Computed values

| Crystal | Space group | System | Theory | Result |
|---|---|---|---|---|
| Nb5VN3 | Cm | biaxial ε∥ = -0.75%, (001) plane | GGA-PBE | longest Nb bond length in the first coordination shell 2.202 Å; strain perpendicular to the (001) plane 0.619 % |
| Ti3NbO8 | P-4m2 | - | GGA-PBEsol | magnetic moment 0.1 Bohr magnetons per atom |